## Mn3Fe5 (R-3m), (11-20) surface, 6.1 Å film
DFT-PBEsol results
remark: doubtful
specific surface energy: 3.2 J m⁻²

## PdSn (P63/mmc), (10-10) surface, 10.6 Å film
r2SCAN+rVV10 results
work function φ: 4.5 eV

## VCrMnGe (F-43m), neutral vanadium antisite on the germanium site, 32-atom cell
DFT-r2SCAN results
remark: doubtful
average outward relaxation of the first-neighbor shell around the defect: -0.051 Å
largest host-atom relaxation distance: 0.051 Å

## (100) LaAg5Zn7 surface (C2), 4.6 Å film
DFT-r2SCAN results
density of states N(E) averaged over approximately EF ± 0.2 eV: 0.522 states/eV per atom

## PdCuAsO (P4/nmm), (100) surface, 5.8 Å film
DFT (LDA) results
remark: doubtful: it includes the strain energy of another functional's geometry
specific surface energy: 1.1 J m⁻²

## NbV5Ni2 (P-4m2)
optB88-vdW results
remark: doubtful: it includes the strain energy of another functional's geometry
mixing energy relative to V3Ni and Nb3Ni in the Pm-3n structure: 30.53 meV atom⁻¹

## V5S8 (C2/m), Cu substituting for S (site 2 of 3), 1 in 16
DFT-r2SCAN results
a-axis length: 11.35 Å
lattice constant b: 6.918 Å
unit-cell parameter c: 8.031 Å
mean dopant-site bond length (CN = 3): 2.655 Å
relative change in volume per atom: 3.545 %

## Ga2Te5 (Cmc21)
r2SCAN+D3(BJ) results
formation enthalpy: -0.3 eV per atom

## CrZn4 (I4/m)
MACE-MPA-0 (machine-learned potential) results
elastic constant C44: 42.87 GPa
Voigt-Reuss-Hill Poisson ratio ν_VRH: 0.346
aggregate compressional wave velocity VP: 3.968 km s⁻¹
transverse acoustic velocity vT in polycrystalline form: 1.924 km s⁻¹
Debye temperature ΘD from the average sound velocity: 262.3 K

## BaCaTa2O6 (P4/mmm)
DFT-r2SCAN results
a-axis length: 4.043 Å
unit-cell parameter c: 8.076 Å

## Bi3SbW2O12 (Cm)
PET-OMAD-S (machine-learned potential) results
remark: doubtful: the cell and its end members may not have kept one structure
mixing energy relative to Bi2WO6 and Sb2WO6 in the C2/m structure: -0.386 meV atom⁻¹

## VMo2CrO6 (R3), neutral point defect Vac_V, 40-atom cell, from the pure elements
DFT-PBEsol results
formation energy: 2.3 eV